First-principles data

## ordered NaTa$_{0.5}$Nb$_{0.5}$O$_3$ in #146, neutral Ta interstitial (Ta$_{\mathrm{i}}$), supercell of 40 atoms
r2SCAN results
total magnetic moment per cell: 1 Bohr magnetons
largest on-site spin moment: 0.490 Bohr magnetons

## SnZrHf$_2$O$_8$ in #121
PBEsol results
electron effective mass m*: 0.86 m₀

## ordered PtS$_{0.25}$Se$_{1.75}$ in #6
PBE+D3(BJ) results
N(E) within ~0.4 eV of E$_F$: 0.240 states/eV per atom

## Pd$_4$Se(001) in #114, slab thickness = 5.6 Å
PBEsol results
E$_{vac}$ − E$_F$: 5.0 eV